formula & system & method & remark & result \\
\hline
substitutional I on a top-layer Si site of the Mo/Si-terminated tetragonal MoSi₂(110) surface & I relaxes off the site & r2SCAN+rVV10 on rescaled rev-vdW-DF2 geometries & the same calculation in rev-vdW-DF2 missed its lab check on pure metals & energy to replace one silicon atom with iodine, referred to gaseous HI less half a molecule of H₂ and to solid silicon -0.94 eV; segregation energy relative to the equivalent site 4.5 Å below the surface (negative if this site is favored) -5.83 eV \\
K_Ta substitutional defect in amorphous Ir₄₅Ta₅₅ & mean over sites & DFT-r2SCAN & not checked against measurements; a learned potential made the glass; only 2 sites gave a value & formation energy of the substitutional atom, bulk K and Ta references 6.06 eV \\